Simulation summary

With GGA-PBEsol, we obtain for Pd3Sn4 (C2/m) an elastic Debye temperature of 246.1 K.

With GGA-PBEsol, we obtain for MgYPdAg (F-43m) an elastic Debye temperature of 214.4 K.